First-principles data

Interstitial P in TiSi2 [Cmcm] (another low site, P takes a site of Si and pushes that atom out, P next to 3 Si and 4 Ti, host Si displaced off the lattice sites, 0.35 Å from the nearest ideal Si site) was studied in RPBE on rescaled r2SCAN geometries (remark: not checked against measurements; the lowest interstitial has a host atom off its site, which may take a high barrier to reach), where its E − E_min, E_min being r2SCAN's most stable P site (2 Si and 6 Ti neighbours, host Si off its ideal sites), without zero-point correction equals 0.09 eV.

Within PBEsol on rescaled r2SCAN geometries, a Cl interstitial defect in Mo3Si [No. 223] (another low-energy site, Cl with 1 Si and 3 Mo neighbors, 1.39 Å from the nearest ideal Si lattice position) (remark: not checked against measurements) is found to have an energy above the r2SCAN ground-state configuration (Cl coordinated by 1 Si and 3 Mo, ZPE not included) of 0.08 eV.

An Ar interstitial defect in RhSi [No. 62] (another low-energy configuration, substitutional Ar on the Si sublattice with the ejected Si left off-lattice, Ar with 6 Rh and 1 Si neighbors and 0.51 Å from the closest Si site of the perfect crystal) was studied in PBEsol on rescaled r2SCAN geometries (remark: not checked against measurements; the small cell strains the interstitial, raising its energy), where its relative energy E_rel with respect to the site most favoured by r2SCAN (Ar with 4 Rh and 3 Si neighbours, host Si pushed off its lattice site, no zero-point correction) equals 0.44 eV.

A Cl interstitial defect in Ta2C [No. 164] (another low-energy configuration, substitutional Cl on the C sublattice with the ejected C left off-lattice, Cl with 6 Ta and 1 C neighbors and 0.22 Å from the closest C site of the perfect crystal) was studied in r2SCAN+rVV10 on rescaled r2SCAN geometries (remark: not checked against measurements; the lowest interstitial has a host atom off its site, which may take a high barrier to reach), where its site energy relative to the r2SCAN minimum, Cl surrounded by 6 Ta with displaced host C, ZPE-uncorrected equals 0.13 eV.